DFT results

Crystal	Space group	Case	Method	Remark	Result
ordered Hf0.25Ti0.75N	Pm-3m, cubic	neutral vacant nitrogen site (Va_N), 1b position, fractional coordinates (0.5, 0.5, 0.5), nitrogen-rich conditions	r2SCAN	-	defect formation energy without geometry optimisation 3.10 eV; change in total magnetization 0.0 μ_B
ZrRuAs	P-62m	neutral Ru vacancy, Ru-rich	r2SCAN	-	defect formation energy without geometry optimisation 1.14 eV; change in total magnetization 0.0 μ_B
rock-salt ZrN	Fm-3m	neutral N vacancy, N-rich	r2SCAN	-	defect formation energy without geometry optimisation 3.73 eV; change in total magnetization 0.0 μ_B
YBiO4	C2/c, monoclinic	neutral vacant oxygen site (Va_O), at (0.18, 0.28, 0.67), Wyckoff 8f, μ_O at the O-rich limit	r2SCAN	-	defect formation energy without geometry optimisation 2.47 eV; change in total magnetization 0.0 μ_B
ordered Ga0.25Al0.75N	Cm, monoclinic	neutral vacant gallium site (Va_Ga), under gallium-rich conditions	r2SCAN	-	defect formation energy without geometry optimisation 7.98 eV; change in total magnetization 3 μ_B
ordered Mg0.5Zn0.5O	Pmc21, orthorhombic	neutral vacant zinc site (Va_Zn), under zinc-rich conditions	r2SCAN	-	defect formation energy without geometry optimisation 7.21 eV; change in total magnetization 2 μ_B
Y3BiO7	P-1, triclinic	neutral vacant bismuth site (Va_Bi), 1b position, fractional coordinates (0, 0, 0.5), bismuth-rich conditions	r2SCAN	-	defect formation energy without geometry optimisation 11.15 eV; change in total magnetization 1 μ_B
Ti2AlC MAX phase	P63/mmc	neutral Al vacancy, Al-rich	r2SCAN	-	defect formation energy without geometry optimisation 3.15 eV; change in total magnetization 0.0 μ_B
MgNi2Bi4	Cmcm, orthorhombic	neutral vacant nickel site (Va_Ni), Wyckoff position 4c at (0, 0.4, 0.25), Ni-rich limit	r2SCAN+rVV10	-	defect formation energy without geometry optimisation 0.75 eV; change in total magnetization 0.0 μ_B
beta-MoGe2	I4/mmm, tetragonal	neutral vacant molybdenum site (Va_Mo), under molybdenum-rich conditions	r2SCAN	-	defect formation energy without geometry optimisation 2.36 eV; change in total magnetization 0.0 μ_B
Ba3BPS7	Pnma, orthorhombic	neutral vacant phosphorus site (Va_P), under phosphorus-rich conditions	r2SCAN+rVV10	-	defect formation energy without geometry optimisation 7.57 eV; change in total magnetization 1 μ_B
La3IrO7	Cmcm, orthorhombic	neutral vacant lanthanum site (Va_La), Wyckoff 4a, (x, y, z) = (0, 0, 0), La-rich chemical potentials	r2SCAN	Another defect let the crystal relax to a form that is 4 meV per atom lower, so the crystal is unstable at 0 K	defect formation energy without geometry optimisation 13.64 eV
Cu2Cr3HfS8	Pmna	neutral Hf vacancy, Hf-rich	r2SCAN	-	defect formation energy without geometry optimisation 8.00 eV; change in total magnetization -4 μ_B
BeGeP2	I-42d, tetragonal	neutral vacant beryllium site (Va_Be), under beryllium-rich conditions	r2SCAN	-	defect formation energy without geometry optimisation 3.81 eV; change in total magnetization 0.0 μ_B
Mg2P2Se6	R-3, rhombohedral	neutral vacant phosphorus site (Va_P), under phosphorus-rich conditions	r2SCAN+rVV10	ends as Se on P's site beside a vacancy of Se	defect formation energy without geometry optimisation 5.68 eV; change in total magnetization 1 μ_B
La3Mn4Sn4	Immm, orthorhombic	neutral vacant lanthanum site (Va_La), La-rich chemical potentials, position 4j, (x, y, z) = (0.5, 0, 0.37)	r2SCAN	-	defect formation energy without geometry optimisation 3.14 eV; change in total magnetization 0.2 μ_B
rock-salt SrO	-	neutral vacant oxygen site (Va_O), under oxygen-rich conditions	r2SCAN	-	defect formation energy without geometry optimisation 7.04 eV; change in total magnetization 0.0 μ_B
SnVO2	C2/m, monoclinic	neutral vacant tin site (Va_Sn), under tin-rich conditions	r2SCAN+U	-	defect formation energy without geometry optimisation 0.46 eV; change in total magnetization 0.0 μ_B
ScZn2Sn	P4/mmm, tetragonal	neutral vacant scandium site (Va_Sc), under scandium-rich conditions	r2SCAN	-	defect formation energy without geometry optimisation 2.69 eV; change in total magnetization 0.0 μ_B
Sr6CaZr(BO3)6	R-3, rhombohedral	neutral vacant zirconium site (Va_Zr), under zirconium-rich conditions	r2SCAN	-	defect formation energy without geometry optimisation 16.71 eV; change in total magnetization 4 μ_B
Na4Ag2BiP	Amm2, orthorhombic	neutral vacant silver site (Va_Ag), under silver-rich conditions	r2SCAN	-	defect formation energy without geometry optimisation 1.21 eV; change in total magnetization 1 μ_B
BaIn2O4	P21/c, monoclinic	neutral vacant indium site (Va_In), 4e (0.44, 0.25, 0.45), In-rich environment	r2SCAN	-	defect formation energy without geometry optimisation 9.25 eV; change in total magnetization 1 μ_B
Ba2YAg5S6	C2/m	neutral Ag vacancy, site 2a at 0 0 0, Ag-rich	r2SCAN	-	defect formation energy without geometry optimisation 1.10 eV
Sc2SbS	Pnma, orthorhombic	neutral vacant antimony site (Va_Sb), under antimony-rich conditions	r2SCAN	-	defect formation energy without geometry optimisation 3.97 eV; change in total magnetization 0.0 μ_B